Task: estimate the DFT (r2SCAN) result for GaAlAs₂ in the P-4m2 structure with 3.12% substitution of Ga by Zn (3.4×10²⁰ cm⁻³) (ordered alloy, neutral dopants in a periodic supercell, undoped r2SCAN lattice parameters, without SOC) (remark: not checked against measurements).
Answer: Fermi level position below the VBM in a rigid-band model of the undoped host with the same number of holes 0.122 eV and N(EF) of the undoped host with rigid bands at the same hole concentration 4.7e+21 per eV per cm³